diamond cubic elemental silicon, germanium-silicon pair (Ge_Si–Siᵢ), charge -1, spin 1/2, about Cs symmetry, nucleus: Si with 4 Si at 2.35 to 2.47 Å and 1 Ge at 2.53 Å, 2.53 Å from the atom with the most spin, mean of 2 alike by DD-PBE0 on HSE06 geometries (remark: probably depends on the cell's size; sensitive to the k-mesh; the isotropic part lacks core polarization) -> ²⁹Si isotropic hyperfine coupling constant 14.7 MHz, ²⁹Si anisotropic HFCC A_aniso (A∥ = A_iso + 2A_aniso) 0.50 MHz